- orthorhombic ScWN3 (Pna2_1): r2SCAN total magnetic moment per atom 0.00 Bohr magnetons per atom
- orthorhombic GdOs2B2 (Fddd): r2SCAN elastic shear modulus 63.4 GPa, tensile modulus 173 GPa
- monoclinic MnFeSi2N4 (P2_1): r2SCAN total magnetic moment per atom 0.00 Bohr magnetons per atom
- TlCaBr3 (Pnma): HSE06 calculated bandgap energy 3.89 eV
- CsCuSe (P63/mmc), gap: HSE06, wavelength: 589, thickness: 500: r2SCAN with independent particles and HSE06's gap independent-particle electronic dielectric constant 5.78
- tetragonal LuHO (P4/nmm): HSE06 calculated bandgap energy 2.78 eV
- trigonal CuMnWCl6 (P3): r2SCAN+U volume 23.8 Å3/atom
- rhombohedral Li2CoVO4 (R-3m): r2SCAN volume 8.3 Å3/atom
- tetragonal Rh2CuSi (P4/mmm): r2SCAN total magnetic moment per atom 0.00 Bohr magnetons per atom
- tetragonal CaCrF4 (I4/mcm): PBE max. atomic moment 3.02 μB, magnetic polarization J 0.00 T, ferromagnetic stabilization energy relative to the lowest competing magnetic order -2 meV per magnetic atom
- orthorhombic Cs2Fe2O3Se (Pma2): r2SCAN max. atomic moment 3.39 μB, magnetic polarization J 0.00 T, ferromagnetic stabilization energy relative to the lowest competing magnetic order -528 meV per magnetic atom
- orthorhombic Ac3NS3 (Pmmn): HSE06 calculated bandgap energy 2.33 eV
- tetragonal Fr2GeTe5 (I4/mcm), without spin polarization: r2SCAN+rVV10 volume 40.4 Å3/atom
- trigonal Li2ZrI6 (P-31m): HSE06 calculated direct gap E_g^dir 2.37 eV
- monoclinic U3ON2 (C2/m): r2SCAN enthalpy of formation -1.89 eV per atom
- CdCl2-type CoCl2: r2SCAN+U+rVV10 D_calc 3.44 g/cc, energy above the lowest-energy combination of other phases -424 meV atom⁻¹; vs observed: density = 3.356 g/cm³ (hexagonal, 298 K)